First-principles data

Cs2K2H3Br (Pmmm) / LDA (remark: doubtful: the cell and its end members may not have kept one structure) / energy of mixing ΔE_mix (reference states: Cs4H3Br and K4H3Br, both in space group Pmmm) 40.04 meV/atom
CsK3H3Br (Pmmm) / r2SCAN (remark: doubtful: the cell and its end members may not have kept one structure) / energy of mixing ΔE_mix (reference states: Cs4H3Br and K4H3Br, both in space group Pmmm) 8.023 meV/atom